DFT results

Calculations on NiGeSb (R3̄m, #166) (using the NiSnSb cell parameters) with DFT (r2SCAN) yield an average nearest-neighbor distance of 2.545 angstrom and a mean Ge-site bond distance (CN = 10) of 2.915 angstrom.

Calculations on HfTaO₄ (I4₁md, #109) (using the HfVO₄ cell parameters) with DFT (PBEsol) (remark: without LO-TO splitting) yield a top zone-centre optical mode of 795 1/cm.

Calculations on In2Ga2AlP5 (Imm2) with PET-OMAD-S+D3(BJ) (machine-learned potential) yield a volume of 22 Å3/atom.

With DFT (PBEsol), we obtain for CoSnSi (F4̄3m, #216) an elastic stiffness constant C44 of 35.24 GPa, an orientationally averaged unscreened plasma frequency of 5.765 eV, an orientation-averaged ρλ product of 9.791 10⁻¹⁶ Ω m², a Voigt-Reuss-Hill Poisson ratio ν_VRH of 0.359, an isotropic aggregate VP of 5.110 km/s and an isotropic aggregate VS of 2.393 km/s.